Simulation summary

Task: estimate the EAM (force field) result for a (11-20)-oriented Al2Co surface (P-3m1) (film thickness 6.9 Å).
Answer: surface energy 1.32 J/m²